DFT results

According to Slack's formula on r²SCAN's elastic constants, monoclinic Si₃P₂ [#12] has a κ_lat at 300 K from Slack's equation of 2.3 W m⁻¹ K⁻¹. At the Slack's formula on r²SCAN's elastic constants level, tetragonal CaZnF₄ [#88] shows a κ_lat at 300 K from Slack's equation of 0.5 W m⁻¹ K⁻¹.